DFT results

- reaction Ru(cymene)(tmm)(g) + 14 HCHO(g) → Ru(s) + 7 C2H2(g) + 14 CO(g) + 17 H2(g), cymene: p-cymene, tmm: trimethylenemethane: ωB97M-V with measured sublimation enthalpies (remark: this method missed its lab check) ΔH_rxn(298 K) 15.43 eV
- the reaction TiI4(g) + 3/2 Si3H8(g) → TiSi2(s) + SiI4(g) + 3 H2(g) + 3/2 SiH4(g): ωB97M-V with measured sublimation enthalpies and rev-vdW-DF2's formation energy of the solid (remark: this method missed its lab check) ΔH_rxn(298 K) -1.90 eV
- reaction 2/3 Al(CH3)3(g) + MoO2I2(g) → Mo(s) + 2/3 AlI3(g) + 2 CO(g) + 3 H2(g): ωB97M(2) with measured sublimation enthalpies (remark: the same calculation in ωB97M-V missed its lab check) ΔH_rxn(298 K) 1.28 eV
- reaction 1/2 [Cu(Me-amd)]2(g) + 1/2 chd(g) → Cu(s) + HMe-amd(g) + 1/2 C6H6(g), HMe-amd: N,N'-dimethylacetamidine, Me-amd: N,N'-dimethylacetamidinate, chd: 1,3-cyclohexadiene: ωB97M(2) with measured sublimation enthalpies (remark: the same calculation in ωB97M-V missed its lab check) ΔH_rxn(298 K) -0.41 eV
- reaction WCl5(g) + 5/3 NH3(g) → W(s) + 5/6 N2(g) + 5 HCl(g), per W atom deposited: ωB97M(2) with measured sublimation enthalpies (remark: the same calculation in ωB97M-V missed its lab check) ΔH_rxn(298 K) 1.10 eV
- the reaction Ni(CH2CHCH2)Cp(g) + 3 H2(g) → Ni(s) + 4 C2H4(g): ωB97M-V with measured sublimation enthalpies (remark: this method missed its lab check) ΔH_rxn(298 K) -1.00 eV
- reaction Pt(acac)2(g) → Pt(s) + 3 C2H4(g) + 4 CO(g) + H2(g), acac: acetylacetonate: ωB97M(2) with measured sublimation enthalpies (remark: the same calculation in ωB97M-V missed its lab check) ΔH_rxn(298 K) 3.61 eV
- the reaction Ir(EtCp)(chd)(g) + 9/2 CH3OH(g) → Ir(s) + 13/2 C2H4(g) + 9/2 HCHO(g), chd: 1,3-cyclohexadiene: ωB97M(2) with measured sublimation enthalpies (remark: the same calculation in ωB97M-V missed its lab check) ΔH_rxn(298 K) 6.82 eV
- balanced reaction MoI4(g) + 10/3 SiH3N(CH3)2(g) → MoSi2(s) + 4/3 SiI3N(CH3)2(g) + 2 CH3NCH2(g) + 6 H2(g): ωB97M(2) with measured sublimation enthalpies and rev-vdW-DF2's formation energy of the solid (remark: the same calculation in ωB97M-V missed its lab check) ΔH_rxn(298 K) -1.62 eV